First-principles data

According to r2SCAN, an In atom (bonded to 5 O and 1 H; to 5 O without the defect; 1.98 Å from the defect) at interstitial H (charge -1; as H on metal; nearest metals In at 1.8 Å, In at 2.0 Å, In at 3.0 Å, In at 3.4 Å and Ga at 3.5 Å) in amorphous In-Ga oxide (In:Ga = 2:1) (remark: such values missed their lab check, which had only other elements; a learned potential made the glass; usually not the lowest form at this charge; includes a lasting rearrangement of the glass) has a quadrupole coupling C_Q of ¹¹⁵In of 189 MHz and a field-gradient asymmetry η of 0.73.
According to r2SCAN, an O atom (bonded to 3 Ga at 1.86 to 2.02 Å) (the lower in coupling of 2 such) in non-crystalline Ga2O3 (defect-free, melt-quenched sample 6) (remark: such values missed their lab check; a learned potential made the glass) has a quadrupole coupling C_Q of ¹⁷O of 5.17 MHz and a field-gradient asymmetry η of 0.37.
At the RPBE level, Mn-doped Ru(0001)/bcc Ta(110) coincidence interface (interfacial solute density of one atom per 0.76 nm², 6:5 surface cells in coincidence at 19.5°, tantalum layer strained by 0.2% and -1.8%) (remark: the same calculation in r2SCAN missed its lab check; an idealized interface, with no sites tried inside the Ta; the conductor would break within itself first) shows a Rice-Wang change in the work of separation per solute atom (negative if embrittling) (solute on the Ru fracture surface) of -0.23 eV.
According to HSE06 ΔSCF on r2SCAN geometries, an O atom (neighbours Ga at 1.93 Å (which has 4 O), Ga at 1.95 Å (5 O), Ga at 1.95 Å (3 O), Zn at 2.37 Å (6 O); 2.67 Å from the defect) at an O vacancy (charge 0; the missing O was bonded to 3 Ga; nearest metals Ga at 1.5 Å, Ga at 1.6 Å, Ga at 2.8 Å, Ga at 3.1 Å and Ga at 3.7 Å) in gallium zinc oxide (amorphous, 5 Ga per 1 Zn) (remark: not checked against measurements; a learned potential made the glass) has a core-level O 1s binding-energy shift (relative to its element's mean in the defect-free film) of 0.20 eV.
At the ωB97M-V/SMD//B3LYP-D4 level, the first transition state in the aqueous cleavage of the Si-O bond of Si(OSiH3)2F-OSiH3 (a cluster model of SiO2) by water (helped by acetic acid) (3 further explicit waters, etchant at 1 mol/L, associative path; at this point: Si-O forms) shows a Si-O Wiberg bond order (bond to the leaving group) of 0.74, an intrinsic atomic orbital charge on the central Si of 1.95 e, an intrinsic atomic orbital charge on the leaving O of -1.01 e and a Si-O Wiberg bond order (forming bond) of 0.19.
At the harmonic transition-state theory on r2SCAN+rVV10//rev-vdW-DF2 level, the reaction HCOOH* → HCO* + OH* on Ru(0001) precovered with 1.3 cod per nm² (1.59 nm² cell, cod: 1,5-cyclooctadiene) (remark: the same calculation in rev-vdW-DF2 missed its lab check on clean surfaces' barriers; any barrier to entering the layer is left out) shows a log10 of the reaction probability per collision from the gas (300 °C, if the layer doesn't block it) of 0.0.
At the HSE06 ΔSCF on r2SCAN+rVV10 geometries level, a surface In atom (bonded to 2 P, and to N of the adsorbate; 0.7 Å below the adsorbate-free surface's top heavy atom) beside reacted NF3 (split into N (on In and P), 2 × F (on P) and F (on In)) on clean InP(110) surface (areal coverage of 0.68 per square nanometer) (remark: its lab check passed, but had no case like this; its calibration, in a metal, may not carry over; other products may be lower) shows a core-level In 3d5/2 binding energy (from the vacuum level of the adsorbate-free surface, calibrated to one measured line) of 450.00 eV.
According to PBEsol on r2SCAN geometries, the recoil ejection of F from the surface of Mo(110), with half a layer of O in threefold hollows (2×1), then modified (added F: 3.6 per nm²) (outermost F atom with 3 F-Mo bonds to the surface, recoil along the outward surface normal, 1.12 nm² cell, 0 K) (remark: the same calculation in r2SCAN missed its lab check on differences between elements' cohesive energies) has a frozen-atom removal energy (to take neutral F far away with every atom frozen) of 5.26 eV.